crystal & space group & method & volume-specific absorption cross-section σ$_{abs}$/V of a small sphere in H₂O (400–700 nm) [μm²/μm³] & volume-specific absorption cross-section σ$_{abs}$/V of a small sphere in H₂O (700–1350 nm) [μm²/μm³] \\
\hline
tetragonal ordered Hf$_{2.5}$Ti$_{0.5}$In & #139 & r2SCAN & 14 & 4.8 \\
orthorhombic LaRh & #62 & r2SCAN & 12 & 3.7 \\
Sc4HfGa5 & P4/mmm & r2SCAN & 13 & 6.8 \\
La5Pt6 & Cmmm & r2SCAN & 12 & 8.3 \\
orthorhombic Au$_{5}$Pd$_{6}$Y & #65 & r2SCAN & 16 & 5.7 \\
orthorhombic Pt$_{5}$RuSc$_{6}$ & #65 & r2SCAN & 27 & 6.1 \\
monoclinic Mo$_{4}$V$_{4}$W$_{3}$ & #12 & r2SCAN & 11 & 3.9 \\
trigonal Ag$_{2}$NiO$_{3}$ & #164 & r²SCAN+U & 43 & 8.0 \\
hexagonal OsPZr & #189 & r2SCAN & 9.4 & 4.8 \\
monoclinic ordered PtGe$_{0.5}$Si$_{0.5}$ & #11 & r2SCAN & 11 & 7.2 \\
orthorhombic NiRuY$_{2}$ & #38 & r2SCAN & 14 & 4.4 \\
orthorhombic In$_{5}$Pd$_{6}$Y & #65 & r2SCAN & 22 & 6.3 \\
tetragonal LaSn$_{2}$Zn$_{2}$ & #139 & r2SCAN & 13 & 3.3 \\
HoNi10Si2 & P4/nmm, no. 129 & r2SCAN & 15 & 4.4 \\
orthorhombic Ag$_{2}$Ga$_{9}$Y$_{3}$ & #71 & r2SCAN & 11 & 4.7 \\
tetragonal GeNi$_{2}$Sc$_{5}$ & #140 & r2SCAN & 17 & 5.8 \\
hexagonal AlLaSr & #194 & r2SCAN & 22 & 4.6 \\
monoclinic IrMgNa$_{2}$O$_{4}$ & #10 & r2SCAN & 4.8 & 0.66 \\
tetragonal BaSb$_{2}$Zn & #139 & r²SCAN+rVV10 & 8.5 & 11 \\
monoclinic Se$_{2}$Ta$_{2}$Te & #11 & r2SCAN & 9.3 & 6.5 \\
tetragonal AgCu$_{2}$Pd & #123 & r2SCAN & 23 & 4.8 \\
monoclinic NaO$_{8}$Rb$_{2}$ & #12 & r2SCAN & 0.03 & 6.6 \\
rhombohedral Cu$_{8}$Sc$_{3}$Zn & #160 & r2SCAN & 19 & 5.5 \\
Zr2PdAl3 & R-3m & r2SCAN & 17 & 5.3 \\
monoclinic Au$_{6}$Ba$_{2}$GeSb & #12 & r2SCAN & 24 & 5.1 \\
tetragonal NiPd$_{4}$Sc$_{5}$ & #123 & r2SCAN & 29 & 7.3 \\
monoclinic C$_{3}$Si$_{3}$Ti$_{2}$V$_{4}$ & #15 & r2SCAN & 13 & 6.5 \\
orthorhombic Mg$_{4}$SrZn & #51 & r2SCAN & 13 & 3.5 \\
orthorhombic Au$_{2}$Pd$_{3}$Ta & #65 & r2SCAN & 9.5 & 3.0 \\
cubic AuBa & #225 & r2SCAN & 52 & 6.2 \\
tetragonal NiPt$_{3}$Si$_{4}$Y$_{2}$ & #115 & r2SCAN & 20 & 7.6 \\
tetragonal FeMn$_{4}$V$_{3}$ & #123 & r2SCAN & 9.9 & 5.8 \\